Calculated properties

the second transition state in the aqueous cleavage of the Ti-N bond of Ti(OH)3-NHTi(OH)3 (a cluster model of the oxidised surface of a nitride of Ti) by acetic acid (3 further explicit waters, etchant at 1 mol/L, a path on which the metal first binds the new group; at this point: Ti-N breaks) was studied in B3LYP-D4/C-PCM, where its Ti-N distance (bond to the leaving group) equals 3.301 Å and its magnitude of the imaginary frequency equals 38 cm-1. Within ωB97X-D3(BJ), gaseous Ti(NH2)3⁺ (singlet, cation of: triamidotitanium) is found to have a Ti-N distance (center to ligand) of 1.831 Å and a N-Ti-N angle of 120 degrees.